{"formula": "reaction Ru(EtCp)2(g) + 7 N2H4(g) → Ru(s) + 14 HCN(g) + 16 H2(g)", "xc": "rev-vdW-DF2", "remark": "this method missed its lab check, putting depositions too far uphill", "electronic reaction energy [eV]": 17.55, "reaction free energy with each gas at 1 bar (200 °C) [eV]": -1.75, "reaction free energy with each gas at 1 bar (300 °C) [eV]": -4.85, "reaction free energy with each gas at 1 bar (400 °C) [eV]": -7.99}